DFT results

Task: estimate the PBEsol+D3(BJ) result for Bi4SSeTe4 in Cm.
Answer: hole effective mass (harmonic mean over directions) 0.060 m_0

Task: estimate the r²SCAN+D3(BJ)-ATM result for monoclinic barium hafnium bismuth oxide (BaHfBi<sub>2</sub>O<sub>8</sub>) in C2/m (remark: doubtful).
Answer: hole effective mass (harmonic mean over directions) 2.318 m_0

Q: What does PBEsol give for rhombohedral barium indium oxide (Ba<sub>3</sub>In<sub>4</sub>O<sub>9</sub>) in R-3 (remark: doubtful)?
A: The hole effective mass (harmonic mean over directions) is 1.245 m_0.

Task: estimate the mTASK result for Ga4AlP5 in I-4.
Answer: hole effective mass (harmonic mean over directions) 0.271 m_0

Task: estimate the PBEsol+SOC result for rhombohedral AlFeB<sub>2</sub>O<sub>6</sub> in R-3 (remark: not the ground state; doubtful).
Answer: hole effective mass (harmonic mean over directions) 2.586 m_0

Task: estimate the HSE06 result for triclinic Be<sub>2</sub>Zn<sub>3</sub>CdS<sub>4</sub>Te<sub>2</sub> in P1.
Answer: hole effective mass (harmonic mean over directions) 0.478 m_0, G<sub>Hill</sub> 32.74 GPa, aggregate Young's modulus Y (VRH) 84.14 GPa, frequency of the highest optical mode at Γ in the computed cell 549.4 cm^-1, ν<sub>H</sub> 0.285 and polycrystalline longitudinal sound velocity 4.865 km s⁻¹

Q: What does PBEsol give for rhombohedral MgGa<sub>4</sub>P<sub>4</sub>S in R3m?
A: The hole effective mass (harmonic mean over directions) is 0.261 m_0.

Task: estimate the r²SCAN result for rhombohedral strontium magnesium telluride (Sr<sub>4</sub>MgTe<sub>5</sub>) in R-3m.
Answer: hole effective mass (harmonic mean over directions) 0.445 m_0

Task: estimate the LDA result for monoclinic SrCaNBr in P2/m.
Answer: hole effective mass (harmonic mean over directions) 1.865 m_0, G<sub>Hill</sub> 36.81 GPa, aggregate Young's modulus Y (VRH) 92.00 GPa, frequency of the highest optical mode at Γ in the computed cell 447.3 cm^-1, mixing enthalpy with respect to R-3m Sr<sub>2</sub>NBr and R-3m Ca<sub>2</sub>NBr 28.32 meV/atom and ν<sub>H</sub> 0.250

Task: estimate the PBEsol result for tetragonal sodium copper vanadium selenide (NaCu<sub>2</sub>VSe<sub>4</sub>) in P-42m (remark: doubtful).
Answer: hole effective mass (harmonic mean over directions) 0.654 m_0

In experiments on PbNb2O6 (Amm2), the Young's modulus is 62 GPa (298 K, poled ceramic) and the longitudinal speed of sound is 2.7 km/s (piezoelectric transducer material, density 5.9 g/cm3).
Task: estimate the AM05 result for monoclinic lead niobium oxide (PbNb<sub>2</sub>O<sub>6</sub>) in C2/m.
Answer: hole effective mass (harmonic mean over directions) 0.725 m_0, G<sub>Hill</sub> 42.54 GPa, aggregate Young's modulus Y (VRH) 110.7 GPa, ν<sub>H</sub> 0.301 and polycrystalline longitudinal sound velocity 4.968 km s⁻¹

Task: estimate the r²SCAN result for rhombohedral silver calcium tin chloride (Ag<sub>2</sub>CaSnCl<sub>6</sub>) in R3 (remark: doubtful).
Answer: hole effective mass (harmonic mean over directions) 1.744 m_0

Task: estimate the TASK result for TiSn3SSe7 in P3m1.
Answer: hole effective mass (harmonic mean over directions) 0.245 m_0

Task: estimate the r²SCAN result for rhombohedral scandium gold oxide (ScAuO<sub>2</sub>) in R-3m.
Answer: hole effective mass (harmonic mean over directions) 0.414 m_0

Q: What does r²SCAN give for tetragonal potassium sodium sulfide (K<sub>3</sub>NaS<sub>2</sub>) in P-4m2 (remark: doubtful: two programs disagree under PBEsol)?
A: The hole effective mass (harmonic mean over directions) is 3.409 m_0.

Q: What does HSE06 give for Mg3Sn2ZnO6 in Pm (remark: doubtful)?
A: The hole effective mass (harmonic mean over directions) is 2.305 m_0.